Simulation summary

| Formula | Symmetry | Method | ΔHf [eV/atom] |
|---|---|---|---|
| Sn3CdAg7GdTe4Se8 | P1 | r²SCAN+rVV10 | -0.38 |
| In4SbTe3 | I4/mmm | r²SCAN+rVV10 | -0.34 |
| Rh2ScSb | I4/mmm | r²SCAN | -0.86 |
| AgPS3 | C2/m | r²SCAN+rVV10 | -0.24 |